First-principles data

substitutional zinc on an iridium site in a-Ir45Ta55, mean over sites; PBEsol on r²SCAN geometries (remark: the same calculation in r2SCAN missed its lab check; a learned potential made the glass; only 2 sites gave a value; sites were chosen for an easy hop of the host's atom); activation energy of the vacancy hop relative to Ir's own (barrier difference less binding) -0.11 eV
substitutional silver on an iridium site in a-Ir45Ta55, mean over sites; PBEsol on r²SCAN geometries (remark: the same calculation in r2SCAN missed its lab check; a learned potential made the glass; only 2 sites gave a value; sites were chosen for an easy hop of the host's atom); activation energy of the vacancy hop relative to Ir's own (barrier difference less binding) -0.36 eV